We ran r²SCAN+rVV10 on an inhibitor layer of CF3COOH (bound by CF3COOH + NH2* → C2O2F3* + NH3) on amorphous Si₃N₄ with surface densities of 4.3 NH₂ and 4.3 NH per nm² (1.16 nm² supercell, coverage of 0.9 molecules/nm²) (remark: one patch of a glass that a learned potential made; the slab has a lower form) and found that its mean interatomic distance of the O-Si bonds to the surface is 1.74 Å, its Bader charge of the largest adsorbed moiety of a molecule, averaged over the molecules is -0.91 e and its change in surface dipole moment per simulation cell from the uninhibited surface (positive when its positive end faces outward) is -0.39 e Å.